Computed values

According to r²SCAN+rVV10, barium indium oxide (Ba$_{4}$InO) in Cmcm, no. 63 has a nearest neighbours (Ba–O) of 2.66 Å and a nearest neighbours (Ba–In) of 3.74 Å. According to r²SCAN, intermetallic La$_{2}$Ru$_{2}$Ga in Cmce, no. 64 has a nearest neighbours (Ru–Ga) of 2.53 Å and a nearest neighbours (La–Ru) of 2.78 Å. At the r²SCAN level, actinium palladium oxide (Ac$_{5}$Pd$_{2}$O$_{12}$) in C2/m, no. 12 shows a nearest neighbours (Pd–O) of 1.99 Å and a nearest neighbours (Ac–O) of 2.49 Å. According to r²SCAN+rVV10, C15H10Cl3NO2 in P-1 has a nearest neighbours (H–N) of 1.02 Å, a nearest neighbours (C–H) of 1.08 Å, a nearest neighbours (C–O) of 1.22 Å, a nearest neighbours (C–N) of 1.36 Å, a nearest neighbours (C–C) of 1.38 Å and a nearest neighbours (C–Cl) of 1.74 Å. According to r²SCAN, Ca$_{2}$NiAsN in P4/mmm, no. 123 has a nearest neighbours (Ni–N) of 1.74 Å, a nearest neighbours (Ca–N) of 2.55 Å and a nearest neighbours (Ca–As) of 3.09 Å. At the r²SCAN+rVV10 level, Cs3In2H4 in C2/c shows a nearest neighbours (In–H) of 1.87 Å and a nearest neighbours (Cs–H) of 2.88 Å. According to r²SCAN, intermetallic Sc$_{3}$NiZn in Cmcm, no. 63 has a nearest neighbours (Sc–Ni) of 2.78 Å and a nearest neighbours (Sc–Zn) of 2.79 Å. At the r²SCAN level, LiNdSn2 in Cmcm shows a nearest neighbours (Li–Sn) of 2.51 Å and a nearest neighbours (Nd–Sn) of 3.41 Å. At the r²SCAN+rVV10 level, intermetallic Ba$_{2}$Ga in I4/mmm, no. 139 shows a nearest neighbours (Ba–Ga) of 3.46 Å. At the r²SCAN level, sodium palladium protactinium oxide (Na$_{4}$Pd$_{3}$PaO$_{8}$) in C2/m, no. 12 shows a nearest neighbours (Pd–O) of 1.98 Å, a nearest neighbours (Pa–O) of 2.13 Å and a nearest neighbours (Na–O) of 2.33 Å. According to r²SCAN, rubidium mercury rhodium fluoride (RbHgRhF$_{6}$) in P312, no. 149 has a nearest neighbours (Rh–F) of 1.98 Å, a nearest neighbours (Hg–F) of 2.33 Å and a nearest neighbours (Rb–F) of 2.80 Å. At the r²SCAN level, copper zinc manganese sulfide (CuZn$_{2}$MnS$_{4}$) in I$\bar{4}$2m, no. 121 shows a nearest neighbours (Cu–S) of 2.29 Å, a nearest neighbours (Zn–S) of 2.33 Å and a nearest neighbours (Mn–S) of 2.35 Å. According to r²SCAN, calcium aluminum germanide (Ca$_{2}$AlGe$_{2}$) in P4/mbm, no. 127 has a nearest neighbours (Ge–Ge) of 2.53 Å, a nearest neighbours (Al–Ge) of 2.75 Å and a nearest neighbours (Ca–Ge) of 3.01 Å. At the r²SCAN level, intermetallic Ru$_{2}$PdPt$_{8}$ in C2/m, no. 12 shows a nearest neighbours (Ru–Pt) of 2.66 Å, a nearest neighbours (Pt–Pt) of 2.70 Å and a nearest neighbours (Pd–Pt) of 2.77 Å. According to r²SCAN+U, Cs2CuPuBr6 in C2/m has a nearest neighbours (Cu–Br) of 2.33 Å, a nearest neighbours (Pu–Br) of 2.86 Å and a nearest neighbours (Cs–Br) of 3.77 Å. At the r²SCAN level, Y$_{3}$MgAgAu$_{2}$Al$_{2}$ in Amm2, no. 38 shows a nearest neighbours (Ag–Al) of 2.69 Å, a nearest neighbours (Mg–Ag) of 2.78 Å, a nearest neighbours (Au–Al) of 2.83 Å and a nearest neighbours (Y–Au) of 2.98 Å. At the r²SCAN level, strontium rhodium phosphide (Sr$_{8}$Rh$_{2}$P) in C2/m, no. 12 shows a nearest neighbours (Sr–P) of 2.96 Å and a nearest neighbours (Sr–Rh) of 2.99 Å. According to r²SCAN+rVV10, NdSb in Fm-3m has a nearest neighbours (Nd–Sb) of 3.18 Å. At the r²SCAN+rVV10 level, LaY2Te4 in Cmcm shows a nearest neighbours (Y–Te) of 3.01 Å and a nearest neighbours (La–Te) of 3.22 Å. At the r²SCAN level, lanthanum chromium oxide (La$_{2}$Cr$_{3}$O$_{12}$) in Fddd, no. 70 shows a nearest neighbours (Cr–O) of 1.61 Å and a nearest neighbours (La–O) of 2.37 Å. At the r²SCAN level, intermetallic Ca$_{4}$RhIn in C2/c, no. 15 shows a nearest neighbours (Ca–Rh) of 2.87 Å and a nearest neighbours (Ca–In) of 3.29 Å. According to r²SCAN, intermetallic La$_{3}$PtCu$_{2}$In$_{3}$ in P$\bar{6}$2m, no. 189 has a nearest neighbours (Pt–In) of 2.85 Å, a nearest neighbours (Cu–In) of 2.91 Å and a nearest neighbours (La–Pt) of 3.12 Å. According to r²SCAN, terbium platinum phosphide (TbPtP) in P$\bar{6}$m2, no. 187 has a nearest neighbours (Pt–P) of 2.37 Å and a nearest neighbours (Tb–Pt) of 3.08 Å. At the r²SCAN level, intermetallic CoRh$_{3}$Ga$_{4}$ in P4/mmm, no. 123 shows a nearest neighbours (Co–Ga) of 2.50 Å and a nearest neighbours (Rh–Ga) of 2.58 Å.